Computed values

Within transition-state theory on r²SCAN+rVV10, the etch step (*O)SiF3 + Cl2(g) → *OCl + SiClF3(g) (Cl2 breaking the last Si-O back bond; once the site has reacted with 1 HF) on non-crystalline SiO2 with 4.1 F atoms per square nanometre (1.45 nm² cell, Si site starting with 1.56, 1.56 and 1.57 Å bonds to F and one 1.60 Å bond to O) (remark: this method missed its lab check on barriers; a lower path may exist; one patch of a glass that a learned potential made; one site of one small amorphous model; the surface is metastable, as it has a lower form) is found to have a log10 of the rate of passing over the activation barrier in s⁻¹ per available site, gas reactant at 1 Torr, 25 °C of -46.3, a log10 of the rate of passing over the activation barrier in s⁻¹ per available site, gas reactant at 1 Torr, 250 °C of -25.5, a log10 of the rate of passing over the activation barrier in s⁻¹ per available site, gas reactant at 1 Torr, 600 °C of -14.3, a log10 k (k in s⁻¹) at 25 °C, starting from the adsorbed state of -40.1 and a log10 k (k in s⁻¹) at 250 °C, starting from the adsorbed state of -18.0.